First-principles data

Formula  System  Method  Remark  Total integrated IR intensity of their stretching bands before the step (out-of-plane polarization) [km/mol]
α-cristobalite SiO2(101) surface with 4.9 single silanol groups per nm²  those unreacted O-H bonds that were held in place (1 per cell) around the step O-H* + MoOCl4 → O-MoOCl3* + HCl, slab model with a cell area of 1.6 nm²  finite-field PBEsol  not checked against measurements; each bond is taken as a local mode  2